## Ca₃Bi₂Te₆ (R-3m)
r²SCANh results
theoretical bandgap energy: 1.71 eV

## Mg₃TcN₄ (Pmn2₁)
G₀W₀@r²SCAN results
excited-electron lifetime at 2 eV from one-shot GW: 1.2 fs
single-shot GW inelastic MFP of excited electrons at 2 eV: 0.207 nm
single-shot GW inelastic MFP of excited electrons at 5 eV: 0.5 nm